Computed values

| formula | space group | theory | result |
|---|---|---|---|
| Fe7Ir | Im-3m | r2SCAN | magnetisation 2.38 T; spin polarisation at Fermi level -66 % |
| Tl3Zn2VF9 | P-3m1 | r2SCAN+U | magnetisation 0.16 T |
| Rb3YF7 | Cm | r2SCAN | magnetisation 0.053 T |
| K2TaCl6 | Fm-3m | r2SCAN+rVV10 | magnetisation 0.050 T |
| La6Ru2Rh | C2/m | r2SCAN | magnetisation 0.019 T; spin polarisation at Fermi level 17 % |
| Na4In3RuO8 | R-3m | r2SCAN | magnetisation 0.061 T |
| BiNi2O4 | Fd-3m | r2SCAN+U | magnetisation 0.44 T; spin polarisation at Fermi level -72 % |
| VFe6Sn | P4/mmm | r2SCAN | magnetisation 1.47 T; spin polarisation at Fermi level -44 % |